We ran PBEsol+SOC on the (110) surface of Ba2Cd (I4/mmm) (11.9 Å film) and found that its density of states within about 0.2 eV of the Fermi level is 1.105 states/eV per atom.

We ran DFT (r2SCAN) on the (101) face of HfAgGe2 (P4/nmm) (3.6 Å film) and found that its density of states within about 0.2 eV of the Fermi level is 0.598 states/eV per atom.

When the (11-20) surface of BaGa5 (P6/mmm) (9.1 Å film) is calculated with BEEF-vdW (remark: doubtful), the density of states within about 0.2 eV of the Fermi level is 0.486 states/eV per atom.

When an isolated sheet of Ni5AlSe2 (I4/mmm) (1 layer) is calculated with r2SCAN+D3(BJ), the density of states within about 0.2 eV of the Fermi level is 0.437 states/eV per atom.